crystal & case & functional & remark & result \\
\hline
Mo-on-Mo(111) thermal ALD with a Mo(C5H5)(allyl)(CO)2 dose ahead of each O3 dose & doses: 10 Pa for 2 s then 100 Pa for 10 s, with 5 s purges & a mean-field microkinetic model on RPBE//rev-vdW-DF2 (worse than guessing on published processes) & this model missed its lab check; the growth of metal is probably false, as such processes give oxides; the precursor already loosens a ligand as it lands; the model has no sink for the precursor's carbon, so any that stays limits growth; saturation is unsure, as dense layers rebuild the surface; self-limited growth; the outcome rests on a by-product's vapour pressure, which is very unsure & net growth per cycle (GPC) of Mo at 300 °C 2.7 atoms/nm² \\
thermal ALD of MoSi2 on Mo/Si-terminated tetragonal MoSi2(110) from MoCl5, then SiH3CH3 & doses: 10 Pa for 2 s then 100 Pa for 10 s, with 5 s purges & a mean-field microkinetic model on rev-vdW-DF2 (worse than guessing on published processes) & this model missed its lab check; some by-products' volatility is assumed; saturation is unsure, as dense layers rebuild the surface; no growth of MoSi2, with solid C favoured; that may be false, as this functional puts deposition too far uphill; the amount may depend on the film's assumed reach & net growth per cycle (GPC) of Mo at 300 °C 0.00 atoms/nm²; net growth per cycle (GPC) of Si at 300 °C 0.00 atoms/nm²; net growth per cycle (GPC) of Mo at 400 °C 0.00 atoms/nm²; net growth per cycle (GPC) of Si at 400 °C 0.00 atoms/nm² \\